[DFT-r2SCAN] PdInSn (space group F-43m): E_f = -0.4 eV atom⁻¹
[DFT-HSE06] CsCeBeSe4 (space group P21/m): computed band gap = 0.0 eV
[r2SCAN+rVV10] Pd2AuTe6 (space group P-31m): E_f = -0.3 eV atom⁻¹
[DFT-r2SCAN] trigonal ordered K₁.₅Li₀.₅CrO₄ (space group P3̄m1): computed band gap = 3.2 eV
[DFT-r2SCAN] cubic ScCo₄Cu (space group F4̄3m): colour parameter L* = 82, CIE a* = 2, yellowness (b*) = 6, chroma C* = 6
[DFT-r2SCAN] hexagonal TmAgSi (space group P6̄2m): Tm 5d PDOS per atom integrated over occupied states = 2.2, Tm 5d-band center vs. E_F (occupied states) = -2.80 eV, Ag 4d PDOS per atom integrated over occupied states = 9.7, Ag 4d-band center vs. E_F (occupied states) = -5.54 eV, Si 3p PDOS per atom integrated over occupied states = 3.3, Si 3p-band center vs. E_F (occupied states) = -2.75 eV
[r2SCAN+rVV10] monoclinic KTl₃In₂I₆ (space group C2/m): E_f = -0.8 eV atom⁻¹
[DFT-r2SCAN] monoclinic Cu₂AgZn₈ (space group C2/m): C44 = 65.3 GPa, C55 = 28.8 GPa, C66 = 61.1 GPa, C15 = -18.6 GPa, C25 = 11.3 GPa, C35 = 14.6 GPa
[DFT-r2SCAN] NbAu2Zn (space group P4/mmm): unsigned quadrupole coupling constant (QCC) of Zn = 0.623 MHz, highest ν_NQR(Zn) = 0.187 MHz
[DFT-r2SCAN] trigonal LiGaSnF₆ (space group P312): energy separation ΔE to the next valence band = 2.88 eV
[r2SCAN+rVV10] tetragonal BaPtCl₄ (space group I4̄m2): E_f = -1.8 eV atom⁻¹
[r2SCAN+U] monoclinic Na₂CdUCl₈ (space group P2/m): magnetic polarization J = 0.070 T
[DFT-r2SCAN] olivine Mg₂SiO₄: electric field gradient (EFG) V_zz at silicon nuclei = -1.91 ×10²¹ V/m², asymmetry parameter of the electric field gradient at Si = 0.78
[DFT-r2SCAN] trigonal RuIrPd (space group P3m1): Ru 4d PDOS per atom integrated over occupied states = 7.1, Ru 4d-band center vs. E_F (occupied states) = -3.38 eV, Ir 5d PDOS per atom integrated over occupied states = 7.8, Ir 5d-band center vs. E_F (occupied states) = -3.66 eV, Pd 4d PDOS per atom integrated over occupied states = 9.2, Pd 4d-band center vs. E_F (occupied states) = -2.84 eV
[DFT-r2SCAN] cubic Cs₂LiIrF₆ (space group Fm3̄m): E_f = -2.5 eV atom⁻¹
[DFT-r2SCAN] orthorhombic HfTiN (space group Pmn2₁): plasma frequency ω_p = 3.68 eV, rms band velocity at the Fermi level = 4.01 ×10⁵ m/s, product of resistivity and mean free path = 15.0 ×10⁻¹⁶ Ω m², smallest intraband plasma frequency = 2.88 eV, Drude plasma energy (maximum over directions) = 4.73 eV, resistivity × MFP along the best axis = 9.16 ×10⁻¹⁶ Ω m²
[DFT-r2SCAN] BaZn(CN2)2 (space group Pbca): m_e* = 1.10 mₑ
[r2SCAN+rVV10] tetragonal Rb₂NaHoCl₆ (space group I4/m): m_h (∥ ab) = 4.9 mₑ, hole eff. mass (c direction) = 2.0 mₑ
[r2SCAN+rVV10] Rb2NaNpS4 (space group P2/m): electric field gradient (EFG) V_zz at sodium nuclei = -0.43 ×10²¹ V/m², asymmetry parameter of the electric field gradient at Na = 0.74, unsigned quadrupole coupling constant (QCC) of Na = 1.09 MHz, highest ν_NQR(Na) = 0.594 MHz
[r2SCAN+rVV10] triclinic Ba₂SeS₆ (space group P1̄): energy separation ΔE to the next valence band = 0.28 eV
[DFT-r2SCAN] La2MgPt4Sn3 (space group P-4m2): 5d-projected local density of states at the Fermi level per eV per lanthanum atom = 0.76, 4f-projected local density of states at the Fermi level per eV per lanthanum atom = 0.082, 5d-projected local density of states at the Fermi level per eV per platinum atom = 0.26, 5s-projected local density of states at the Fermi level per eV per tin atom = 0.030, 5p-projected local density of states at the Fermi level per eV per tin atom = 0.41
[DFT-r2SCAN] monoclinic HfAu₉ (space group C2/m): avg. Bader charge (Hf) = 1.96 e, avg. Bader charge (Au) = -0.22 e
[DFT-HSE06] monoclinic C₁₈H₁₇IO₃ (space group P2₁): computed band gap = 2.7 eV
[DFT-r2SCAN] cubic Pu₃Pb (space group Pm3̄m): density ρ = 14 g/cm^3